DFT results

| Compound | Symmetry | Functional | Result |
|---|---|---|---|
| Rb3La3PuSe8 | R-3m | r2SCAN+rVV10 | plutonium 5f occupation number per atom 5.0; mean energy of the filled plutonium 5f states measured from the valence band edge -1.15 eV; selenium 4p occupation number per atom 4.8; mean energy of the filled selenium 4p states measured from the valence band edge -1.30 eV |
| Ni<sub>4</sub>O<sub>8</sub>Zn | R-3m | r2SCAN+U | shear modulus G 64.7 GPa; elastic modulus (E) 166 GPa; Poisson's ratio (μ) 0.28; density ρ 5.20 g/cm^3; inverse volume compressibility 117 GPa; universal anisotropy index A^U 2.0 |
| CaIr2Zn2B | P4/mmm | DFT (r2SCAN) | ε<sub>1</sub> at 633 nm 1.8; ε<sub>2</sub> at 633 nm 11 |
| Pd<sub>4</sub>Sb<sub>3</sub>Sr<sub>2</sub>Y | P-4m2 | DFT (r2SCAN) | avg. Bader charge (Sr) 1.41 e; avg. Bader charge (Y) 1.61 e; avg. Bader charge (Pd) -0.83 e; avg. Bader charge (Sb) -0.37 e |
| CaVB4 | P6/mmm | DFT (r2SCAN) | interband ε<sub>2</sub> at 3 eV 11; interband ε<sub>2</sub> at 5 eV 7.5 |
| Ge<sub>3</sub>Ni<sub>7</sub> | C2/m | DFT (r2SCAN) | plasma frequency ω<sub>p</sub> 3.81 eV; v<sub>F</sub>,rms 3.64 ×10⁵ m/s; resistivity–mean free path product (ρλ) 13.4 ×10⁻¹⁶ Ω m²; lowest plasma frequency ω<sub>p</sub> 2.96 eV; maximum plasma energy ħω_p 4.68 eV; product of resistivity and electron mean free path along the most favourable axis 9.95 ×10⁻¹⁶ Ω m² |
| Sr(OH)Br·4H2O | P-1 | r2SCAN+rVV10 | in-plane electron effective mass 0.44 m_e; electron DOS mass m<sub>de</sub> 0.47 m_e; effective density of states at the conduction band edge at 300 K 8.1e+18 per cm³; energy offset of the second conduction band from the first 2.06 eV; effective mass of holes 4.6 m_e; in-plane hole effective mass m*<sub>h</sub>,∥ 3.1 m_e |
| Cl<sub>8</sub>CrGa<sub>2</sub> | C2/m | hybrid DFT (HSE06) | maximum absolute local magnetic moment on Cr (atomic-sphere integration) 3.48 Bohr magnetons |
| CaLiN<sub>3</sub>Np | P2<sub>1</sub>/m | DFT (r2SCAN) | energy above the convex hull 82 meV/atom; E<sub>coh</sub> 4.91 eV atom⁻¹; density ρ 6.33 g/cm^3; E<sub>form</sub> (SOC) -1.221 eV atom⁻¹ |
| C14H8Cl2O2 | P2/c | r2SCAN+rVV10 shifted to the HSE06 gap | E<sub>onset</sub> (direct absorption, α = 1/μm) 3.66 eV; theoretical offset of the absorption onset above the band gap 0.13 eV; E<sub>onset</sub> (direct absorption, α = 10/μm) 4.08 eV; direct absorption coefficient at 589 nm 0.00 per μm; maximum theoretical PV efficiency for a 0.5-micrometer-thick absorber (direct absorption only) 0.6 % |
| Ga<sub>3</sub>Ge<sub>2</sub>La<sub>3</sub>Ru | P-62m | DFT (r2SCAN) | R(450 nm) 55 %; R(550 nm) 54 %; R(633 nm) 50 %; R(650 nm) 50 % |
| NaS<sub>3</sub>TcV | P-1 | DFT (r2SCAN) | maximum spin moment within an atomic sphere 1.69 Bohr magnetons |
| Mn<sub>3</sub>S<sub>4</sub> | P-1 | DFT (r2SCAN) | shear modulus G 32.1 GPa; elastic modulus (E) 81.0 GPa; Poisson's ratio (μ) 0.26; density ρ 3.80 g/cm^3; inverse volume compressibility 53.3 GPa; universal anisotropy index A^U 0.52 |
| AuIn<sub>2</sub>Se | Cmc2<sub>1</sub> | r2SCAN+rVV10 | volume-normalized absorption cross section of a small nanosphere in water (400–700 nm) 17 μm²/μm³; volume-normalized absorption cross section of a small nanosphere in water (700–1350 nm) 5.6 μm²/μm³ |
| La<sub>2</sub>Pd<sub>4</sub>RhSb<sub>3</sub> | P-4m2 | DFT (r2SCAN) | (ρλ)_max (worst transport axis) 40.5 ×10⁻¹⁶ Ω m² |
| AuGa<sub>3</sub>La<sub>2</sub>Pt<sub>4</sub> | P-4m2 | DFT (r2SCAN) | avg. Bader charge (La) 1.68 e; avg. Bader charge (Pt) -1.06 e; avg. Bader charge (Au) -0.54 e; avg. Bader charge (Ga) 0.47 e |
| C<sub>6</sub>CuFeK<sub>2</sub>N<sub>6</sub> | C2/m | DFT (r2SCAN) | m<sub>e</sub>*[010] 7.6 m_e |
| Pd<sub>9</sub>Sb<sub>2</sub>Sn | P4/mmm | DFT (r2SCAN) | B<sub>0</sub> 161 GPa |
| Ge<sub>5</sub>Sr<sub>3</sub> | Fdd2 | DFT (r2SCAN) | avg. Bader charge (Sr) 1.38 e; avg. Bader charge (Ge) -0.83 e |
| GePt<sub>6</sub>Y<sub>2</sub> | C2/m | DFT (r2SCAN) | EFG V<sub>zz</sub> (Y) 2.45 ×10²¹ V/m²; electric field gradient asymmetry η at the yttrium nucleus 0.05; EFG V<sub>zz</sub> (Ge) -8.44 ×10²¹ V/m²; electric field gradient asymmetry η at the germanium nucleus 0.20; Ge NQCC (absolute value) 40.0 MHz; highest Ge NQR frequency 6.65 MHz |
| Ti4Rh2Pd3 | C2/m | DFT (r2SCAN) | EFG V<sub>zz</sub> (Rh) -7.78 ×10²¹ V/m²; electric field gradient asymmetry η at the rhodium nucleus 0.93 |
| Cu<sub>2</sub>Ge<sub>4</sub>Ir<sub>2</sub>La<sub>3</sub> | Immm | DFT (r2SCAN) | cell volume per atom 20.3 Å3/atom |
| YScAsSe | R3m | DFT (r2SCAN) | shear modulus G 52.4 GPa; elastic modulus (E) 130 GPa; Poisson's ratio (μ) 0.24; density ρ 5.27 g/cm^3; inverse volume compressibility 82.0 GPa; universal anisotropy index A^U 0.09 |
| BaCrO<sub>5</sub>Sr<sub>2</sub> | I4/mcm | r2SCAN+U shifted to the HSE06 gap | E<sub>onset</sub> (direct absorption, α = 1/μm) 3.35 eV; theoretical offset of the absorption onset above the band gap 0.14 eV; E<sub>onset</sub> (direct absorption, α = 10/μm) 3.47 eV; direct absorption coefficient at 589 nm 0.00 per μm; maximum theoretical PV efficiency for a 0.5-micrometer-thick absorber (direct absorption only) 1.2 % |
| NaAg2ICl8 | P2/m | r2SCAN+rVV10 | avg. Bader charge (Na) 0.89 e; avg. Bader charge (Ag) 0.84 e; avg. Bader charge (I) 1.18 e; avg. Bader charge (Cl) -0.47 e |
| Ga<sub>4</sub>La<sub>2</sub>MnPt<sub>3</sub> | P-4m2 | DFT (r2SCAN) | magnitude of the Mn spin magnetic moment with spin-orbit coupling 3.87 Bohr magnetons |
| CeNaS<sub>2</sub> | R-3m | DFT (r2SCAN) | cell volume per atom 24.9 Å3/atom |
| BaLaZn2 | P4/mmm | DFT (r2SCAN) | slope of ln(magnetic moment) vs. ln(volume) 0.62; inverse volume compressibility 34.1 GPa |
| Ca<sub>2</sub>Ni<sub>3</sub>Si<sub>5</sub> | Ibam | DFT (r2SCAN) | λ at the reflectance dip 420 nm; reflectivity at the dip wavelength 41 % |
| AgAl<sub>2</sub>Zn<sub>5</sub> | Pbam | DFT (r2SCAN) | avg. Bader charge (Ag) -0.68 e; avg. Bader charge (Zn) -0.19 e; avg. Bader charge (Al) 0.81 e |
| RhSnTe | P21/c | DFT (r2SCAN) | cell volume per atom 22.6 Å3/atom |
| C<sub>16</sub>H<sub>14</sub>Br<sub>2</sub>S<sub>2</sub> | P1 | r2SCAN+rVV10 | theoretical lowest direct bandgap 3.24 eV |